First-principles data

- ZnPdScY (No. 99): DFT-r2SCAN unscreened plasma energy of free electrons 4.43 eV, least unscreened plasma energy over polarisations 3.94 eV, lowest plasmon 12.30 eV, plasmonic quality −ε1/ε2 at 633 nm 0.55, sunlight absorbed by an opaque piece 41 %, daylight through a 10 nm film 44 %
- TiSn2O6 (P42/mnm): DFT-HSE06 calculated least direct gap 3.54 eV, calculated band gap with spin-orbit coupling 3.54 eV, calculated least direct gap with spin-orbit coupling 3.54 eV
- Sr3LaMn4O12 (Im-3m): r²SCAN+U volume 11.3 Å³/atom
- Ba2CuMnP4O14 (No. 1): r²SCAN+U largest spin moment within a sphere 4.16 μB
- BiAlAu2 (No. 166): DFT-r2SCAN formation energy -0.14 eV/atom
- InRb3Cs2Br6 (No. 12): r²SCAN+rVV10 electrons per atom (filled shells, Cs 5p) 6.0, band centre from the valence band top (filled shells, Cs 5p) -7.28 eV, electrons per atom (filled shells, Rb 4p) 6.0, band centre from the valence band top (filled shells, Rb 4p) -9.80 eV, electrons per atom (filled shells, In 5s) 1.9, band centre from the valence band top (filled shells, In 5s) -2.15 eV
- PdTe5 (P2/m): r²SCAN+rVV10 reflectance (450 nm) 73 %, reflectance (550 nm) 74 %, reflectance (633 nm) 77 %, reflectance (650 nm) 77 %
- TiGa2Ba3O8 (No. 164): DFT-r2SCAN shear modulus 57.3 GPa, Young's modulus 147 GPa, Poisson ratio 0.28, density 5.82 g/cm³, hydrostatic bulk modulus 113 GPa, universal anisotropy index 0.75
- NaCs2AsS4 (No. 12): r²SCAN+rVV10 electron effective mass 1.10 m_e
- AgSr (No. 62): DFT-r2SCAN electrons per atom (filled shells, Ag 4d) 9.9, band centre from the Fermi level (filled shells, Ag 4d) -5.01 eV
- AuPd5Nb6 (No. 71): DFT-r2SCAN mean Bader charge (Nb) 0.91 e, mean Bader charge (Pd) -0.86 e, mean Bader charge (Au) -1.12 e
- HfLaBa2O6 (No. 12): DFT-r2SCAN sizes of spin moments (with spin-orbit coupling, O) 0.16 μB, net spin moment (with spin-orbit coupling) 0.97 μB per formula unit